Simulation summary

We ran r2SCAN+rVV10 on O-doped wurtzite Ga₀.₇₅Sc₀.₂₅N with O on 6.25% of anion sites and charge-compensating vacancies on 2.08% of cation sites (fully relaxed, single Ga₃₅Sc₁₂N₄₅O₃ SQS) and found that its ρ is 5.274 g/cm^3, its effective polar phonon frequency (⊥ c) is 542 1/cm and its effective polar phonon frequency along the c axis is 459 1/cm.

When wurtzite GaN alloyed with Sr and Ge at 16.7% and 16.7% of the cation sites, respectively (fully relaxed, single Ga₃₂Sr₈Ge₈N₄₈ SQS) is calculated with r2SCAN+rVV10, the ρ is 5.765 g/cm^3, the effective polar phonon frequency (⊥ c) is 472 1/cm and the effective polar phonon frequency along the c axis is 360 1/cm.

When amorphous Ru₅₀Ti₅₀ (a-Ru₅₀Ti₅₀) (spin-degenerate calculation) is calculated with r2SCAN (remark: not checked against measurements; a learned potential made the glass), the ρ is 8.17 g/cm^3 and the density of states at the Fermi level is 0.70 states/(eV atom).

We ran PBEsol on amorphous Ir65Al35 (melt-quenched) (remark: a learned potential made the glass) and found that its ρ is 15.4 g/cm^3.

We ran r2SCAN+rVV10 on Zn₀.₆₇Mg₀.₃₃O (wurtzite), Ca content 8.33% of cation sites (fully relaxed, single Zn₂₈Mg₁₆Ca₄O₄₈ SQS) and found that its ρ is 4.507 g/cm^3, its effective polar phonon frequency (⊥ c) is 437 1/cm and its effective polar phonon frequency along the c axis is 389 1/cm.

We ran PBEsol on randomly placed interstitial O atoms in Ti (P63/mmc) (6.2 per 100 lattice sites) and found that its mass density is 4.79 g/cm^3 and its relative volume difference from the pristine crystal with the same number of sites (uncertain by 0.5 percentage points or more) is 1.3 %.

When ZrO₂:Gd,Ta (6.25 and 6.25 cat%, respectively) in the monoclinic P21/c phase (fully relaxed, single Zr₂₈Gd₂Ta₂O₆₄ SQS) is calculated with r2SCAN+rVV10, the ρ is 6.271 g/cm^3 and the effective polar phonon frequency is 340 1/cm.

We ran rev-vdW-DF2 on solid Zr(C12H17)(C7H7) (C12H17 has SMILES C=C[CH-]C1=CCC2CC1C2(C)C, C7H7 has SMILES C1=CC=C[CH-]C=C1) (molecular crystal, space group P212121, 4 formula units per primitive cell, an ordered model of a disordered crystal) and found that its mass density is 1.477 g/cm^3, its minimum cell length is 10.456 Å, its second-shortest cell length is 10.861 Å and its largest unit cell dimension is 13.611 Å.

When P randomly substituted for Rh in Rh (Fm3̄m, cubic) (c = 12.0/100 per lattice site) is calculated with PBEsol (remark: many defects may have changed form on relaxing), the mass density is 11.7 g/cm^3 and the relative volume difference from the pristine crystal with the same number of sites (uncertain by 0.5 percentage points or more) is -0.1 %.

We ran r2SCAN+rVV10 on Pca2₁ Hf₀.₅Zr₀.₅O₂ with 6.25% Ti on the cation sites ((111) epitaxial film, -1% biaxial strain, alloy modeled by one Hf₁₅Zr₁₅Ti₂O₆₄ SQS) and found that its ρ is 8.172 g/cm^3 and its effective polar phonon frequency is 310 1/cm.

We ran r2SCAN+rVV10 on monoclinic (P21/c) ZrO2 with Ti on 12.5% of the cation sites (clamped to the polar phase's (111) plane at 0% biaxial strain, in its own lowest orientation, one quasi-random Zr28Ti4O64 cell) (remark: the monoclinic phase is strongly distorted) and found that its ρ is 5.594 g/cm^3 and its effective polar phonon frequency is 278 1/cm.

We ran PBEsol on a random distribution of interstitial hydrogen in RuAl (Pm3̄m, cubic) (c = 11.8/100 per lattice site) and found that its mass density is 7.85 g/cm^3 and its relative volume difference from the pristine crystal with the same number of sites (uncertain by 0.5 percentage points or more) is 2.9 %.

We ran rev-vdW-DF2 on solid W(C5H12N2S)(CO)5 (C5H12N2S has SMILES CN(C)C(=S)N(C)C) (molecular crystal, SG P21/c, 4 f.u./primitive cell) and found that its mass density is 2.162 g/cm^3, its unique-axis length is 10.615 Å and its frequency of the lowest optical mode at the Γ point is 21 1/cm.

We ran r2SCAN+rVV10 on tetragonal (P42/nmc) Hf₀.₅Zr₀.₅O₂ doped with Al on 6.25% of the cation sites, with compensating vacancies on 1.56% and uncompensated vacancies on 1.56% of the O sites (fully relaxed, single Hf₁₅Zr₁₅Al₂O₆₂ SQS) and found that its ρ is 8.031 g/cm^3.

When orthorhombic Pca2_1 ZrO₂ doped with Sn on 3.12% of the cation sites, with uncompensated vacancies on 1.56% of the O sites (fully relaxed, single Zr₃₁SnO₆₃ SQS) is calculated with r2SCAN+rVV10, the ρ is 6.040 g/cm^3 and the effective polar phonon frequency is 302 1/cm.

When HfO₂:Sr (6.25 cat%) in the monoclinic P21/c phase with compensating V_O on 3.12% of sites (in-plane lattice fixed to the polar phase's (111) plane at 0% biaxial strain, most stable orientation of this phase, one Hf₃₀Sr₂O₆₂ special quasirandom structure) is calculated with r2SCAN+rVV10 (remark: the monoclinic phase is strongly distorted), the ρ is 9.593 g/cm^3 and the effective polar phonon frequency is 273 1/cm.

We ran PBEsol on antisite disorder in Al3Hf (I4/mmm) (D022 structure, long-range order parameter 0.75, where 1 is ordered and 0 random) and found that its mass density is 6.26 g/cm^3 and its relative volume difference from the pristine crystal with the same number of sites (uncertain by 0.5 percentage points or more) is 1.5 %.

When GaN (wurtzite), Y content 41.7% of cation sites (fully relaxed, single Ga₂₈Y₂₀N₄₈ SQS) is calculated with r2SCAN+rVV10, the ρ is 5.524 g/cm^3, the effective polar phonon frequency (⊥ c) is 461 1/cm and the effective polar phonon frequency along the c axis is 391 1/cm.

When polar o-ZrO₂ with 6.25% of the cations replaced by Cd and 3.12% of the O sites left vacant as compensation (fully relaxed, single Zr₃₀Cd₂O₆₂ SQS) is calculated with r2SCAN+rVV10, the ρ is 6.010 g/cm^3 and the effective polar phonon frequency is 301 1/cm.

We ran r2SCAN+rVV10 on ZrO₂:Sr (3.12 cat%) in the monoclinic P21/c phase with compensating V_O on 1.56% of sites (in-plane lattice fixed to the polar phase's (001) plane at -3% biaxial strain, most stable orientation of this phase, one Zr₃₁SrO₆₃ special quasirandom structure) and found that its ρ is 6.022 g/cm^3 and its effective polar phonon frequency is 366 1/cm.

When wurtzite Al0.75Sc0.25N with Zn on 2.08% of the cation sites and Hf on 2.08% of the cation sites (stress-free, one quasi-random Al34Sc12HfZnN48 cell) is calculated with r2SCAN+rVV10, the ρ is 3.620 g/cm^3, the effective polar phonon frequency (⊥ c) is 618 1/cm and the effective polar phonon frequency along the c axis is 510 1/cm.

We ran rev-vdW-DF2 on solid C13H36Si4 (SMILES C[Si](C)(C)C([Si](C)(C)C)([Si](C)(C)C)[Si](C)(C)C) (crystallizing as discrete molecules in P213, with Z = 4 for the primitive cell) and found that its mass density is 1.052 g/cm^3, its lattice constant is 12.440 Å and its frequency of the lowest optical mode at the Γ point is 29 1/cm.

When tetragonal (P42/nmc) HfO2 with Ca on 3.12% of the cation sites and compensating vacancies on 1.56% of the O sites (clamped to the polar phase's (001) plane at -2% biaxial strain, in its own lowest orientation, one quasi-random Hf31CaO63 cell) is calculated with r2SCAN+rVV10, the ρ is 10.608 g/cm^3 and the effective polar phonon frequency is 194 1/cm.

When polar o-HfO₂ with 6.25% of the cations replaced by In and 1.56% of the O sites left vacant as compensation ((111) epitaxial film, +2% biaxial strain, alloy modeled by one Hf₃₀In₂O₆₃ SQS) is calculated with r2SCAN+rVV10, the ρ is 10.046 g/cm^3 and the effective polar phonon frequency is 284 1/cm.